First-principles data

Within r2SCAN+rVV10, the W(110)/w-AlN(0001)/W(110) capacitor in short circuit (8 cation planes thick, bcc W strained to fit the film, abrupt single-domain model, polarized from bottom to top, with one N vacancy in the layer of cation plane 2 from the bottom, one per 42 Å², neutral cell, planes counted from the interface that the polarization points away from) (remark: not checked against measurements) is found to have a layer-averaged cation Bader charge (cation layer 1) of 2.37 e, a layer-averaged cation Bader charge (cation layer 2) of 2.08 e, a layer-averaged cation Bader charge (cation layer 3) of 2.39 e, a layer-averaged cation Bader charge (cation layer 4) of 2.40 e, a layer-averaged cation Bader charge (cation layer 5) of 2.39 e and a layer-averaged cation Bader charge (cation layer 6) of 2.40 e. An O interstitial defect in wurtzite AlN in P6₃mc (M_tot = 1 μ_B at q = -1, M_tot = 0 μ_B at q = -2, metastable state at q = -2) was studied in hybrid DFT (HSE06) (remark: one charge is never the lowest (negative U); such values missed their lab check), where its relaxation energy in charge state -1, from the equilibrium geometry of charge state -2 equals 1.53 eV and its relaxation energy in charge state -2, from the equilibrium geometry of charge state -1 equals 1.80 eV. Within HSE06 on r2SCAN geometries, an O atom (bonded to 3 In; 2.73 Å from the defect) at two interstitial H from a split H2 (charge 0; as one H on metal and a hydroxyl; the metals nearest to either H are In at 1.8 Å, Zn at 2.3 Å, In at 2.6 Å, In at 2.8 Å and In at 3.2 Å) in amorphous ternary oxide containing indium and zinc in a mole ratio of 5 to 1 (remark: such values missed their lab check; a learned potential made the glass) is found to have an oxygen-17 quadrupolar coupling C_Q of 3.29 MHz. An F atom (in F5W; bonded to W) of the adsorbed product of the step O-H* + WF6 → O-WF5* + HF on (0001) surface of 4H-SiC with every top-layer Si atom terminated by a single OH (θ = 1.02 nm⁻²) was studied in r2SCAN ΔSCF on r2SCAN+rVV10 geometries (remark: not checked against measurements; an idealized termination; the product may have lower forms; less sure, as electrons probably drifted into a level that the hole pulls down), where its chemical shift ΔEb of the fluorine 1s binding energy relative to fluorine bonded to tungsten in WF₆ vapour equals -3.40 eV and its screening contribution to the F 1s binding energy shift with respect to F bound to W in gaseous WF₆ equals -1.60 eV. Within ωB97M-V/C-PCM//B3LYP-D4, the attack of HF on Sn(OH)₃-OSn(OH)₂CH₃ (a cluster representing a tin-oxo resist) that breaks the Sn–O bond in water (explicit solvation by 3 further H2O, 1 mol dm⁻³ etchant, mechanism in which the metal first coordinates the new ligand) (remark: this method missed its lab check; includes the metal's uptake of water; the metal may hold too few waters; forms with a further bridge, which can be much lower, were left out) is found to have a ΔG(separated reactants → reactant complex) at 25 °C of -57.1 kJ/mol, a relative Gibbs energy of TS1 (Sn-F bond forming and H transfer, 25 °C, separated reactants taken as zero) of -27.3 kJ/mol, a Gibbs free energy change from the separated reactants to the bond-intact intermediate bearing a new non-water ligand on the metal center at 25 °C of -84.0 kJ/mol, a ΔG‡(TS2) with respect to the separated reactants for Sn–O bond scission at 25 °C of -47.0 kJ/mol and a free energy of the product complex with respect to the isolated reactants at 25 °C of -69.1 kJ/mol. Within HSE06 on r2SCAN+rVV10 geometries, Pca2₁ HfO₂ with 6.25% Sr on cation sites, compensated by vacancies on 3.12% of O sites (epitaxial constraint: polar phase (001), biaxial strain +2%, orientation of lowest energy for this phase, 1 SQS, Hf₃₀Sr₂O₆₂) (remark: not checked against measurements) is found to have a HOMO energy relative to the polar Pca2_1 film, anion-aligned of -0.03 eV and a CBM relative to the polar Pca21 film's CBM, anion-aligned of 0.07 eV. Within transition-state theory on HSE06-D3(BJ)//r2SCAN+rVV10, the reaction O-Si(SiCl3)Cl(OH)* + H2O → O-Si(SiCl3)(OH)2* + HCl (co-reactant's ligand exchange; following O-H* + Si2Cl6 → O-Si(SiCl3)Cl2* + HCl and then O-Si(SiCl3)Cl2* + H2O → O-Si(SiCl3)Cl(OH)* + HCl; the grafted Si is bonded to one O of the surface; SiCl3 = trichlorosilyl) on α-cristobalite SiO₂(101) with a single-silanol density of 4.9 nm⁻² (1.63 nm² supercell) (remark: r2SCAN+rVV10 missed its lab check on barriers; a higher saddle may lie on the way; a lower path may exist) is found to have a log10 of the number of barrier crossings per second per free site from the gas at 1 Torr and 100 °C of -6.2, a log10 of the number of barrier crossings per second per free site from the gas at 1 Torr and 200 °C of -4.7, a log10 of the number of barrier crossings per second per free site from the gas at 1 Torr and 300 °C of -3.7, a log10 of the number of barrier crossings per second per free site from the gas at 1 Torr and 400 °C of -3.1, a base-10 log of the elementary-step rate constant, in s⁻¹, from the adsorbed initial state at 100 °C of -4.6 and a base-10 log of the elementary-step rate constant, in s⁻¹, from the adsorbed initial state at 200 °C of -1.2. Within r2SCAN+rVV10, the reaction 1/2 N2(g) → N(surface) on N-covered Ag(111) at a coverage of 4.6 N atoms/nm², starting from the clean surface (0.86 nm² surface cell) (remark: this method missed its lab check; a rebuilt layer, which a real surface needn't reach) is found to have an avg. reaction energy, zero to current coverage of 2.60 eV and an incremental reaction energy, averaged from 3.5 per nm² up to this coverage of 2.39 eV. Within r2SCAN+rVV10, a surface Mo atom (bonded to 10 Mo, and to C and Si of the adsorbate; 0.2 Å above the adsorbate-free surface's top heavy atom; one of 2 alike) beside reacted SiMe3F (split into C2H6FSi (on Mo) and CH3 (on Mo)) on clean Mo(110) (θ = 0.89 nm⁻²) (remark: other products may be lower) is found to have a min. Mo-Mo bond distance of 2.69 Å, a longest Mo–Mo bond length of 3.21 Å, a length of the Mo-C bond to the adsorbed species of 2.38 Å and a length of the Mo-Si bond to the adsorbed species of 2.62 Å. Within hybrid DFT (HSE06), Cl on O's site in amorphous Ga-Zn oxide (Ga:Zn = 2:1) (remark: a learned potential made the glass; not checked against measurements; a lower hop is often missed; one hop doesn't show how mobile it is) is found to have a std. dev. over sites of the minimum single-hop Cl migration energy, charge state +1 of 0.87 eV. Within HISS, In-site Bi in zinc blende InP in F4̄3m (total spin moment of 0 μB in the +2 charge state and 1 μB in the +1 charge state) (remark: this method missed its lab check) is found to have a double donor level (+2/+1) above Ev of 0.46 eV and a double donor level (+2/+1) below Ec of 1.27 eV. Within rev-vdW-DF2 with HSE06 band edges, La on Zn's site in MgZnO2 in Pmc21 (an ordered alloy, with the pure elements as reservoirs) (remark: not converged with the cell's size; not checked against measurements) is found to have a defect formation energy E^f for a mid-gap Fermi level of -3.56 eV and a q minimizing the formation energy E_f(q) at EF = Eg/2 above the VBM of 1 e. The reaction ScI* + F* + SiI4(g) → ScI2* + SiFI3(g) at a top Sc atom (originally bonded to 5 F) on ScF3(100) at its fivefold site (1.62 nm² cell) was studied in rev-vdW-DF2//r2SCAN+rVV10 (remark: not checked against measurements; a state may be metastable; includes a rearrangement of the surface), where its ΔE of ligand uptake equals -0.16 eV. Ga-site Bi in β-Ga₂O₃ (1×10²⁰ cm⁻³ neutral defects on octahedrally coordinated Ga sites, at 300 K within the relaxation time approximation) was studied in PBEsol (partly with r2SCAN force constants) + T-matrix and Boltzmann transport (remark: the same calculation in r2SCAN missed its lab check), where its phonon frequency at 50% cumulative lattice thermal conductivity equals 2.4 THz and its phonon mean free path Λ corresponding to a normalized cumulative thermal conductivity of 50% equals 26 nm. an excess oxygen atom in a-Ti₄₂Si₈N₅₀ (in one cell, at the most stable site, with nearby atoms Si 1.64, Ti 2.10, Ti 2.21 Å away, without zero-point energy) was studied in PBEsol on rescaled r2SCAN geometries (remark: not checked against measurements; a most stable site has a host atom moved to another place, and a lower one may have been missed; a learned potential made the glass), where its absorption energy per atom at the most stable site relative to triplet-state O₂ gas equals -5.04 eV. interstitial Zn near the interface of amorphous Al2O3 on amorphous InGa3Zn2O8 (4.8 Å into the amorphous Al2O3 from interface 2, bonded to 4 O at charge +2) was studied in TASK (remark: one site in one model; shallow levels aren't counted), where its thermodynamically stable charge state for all Fermi levels in the gap of amorphous InGa₃Zn₂O₈ equals 2 e.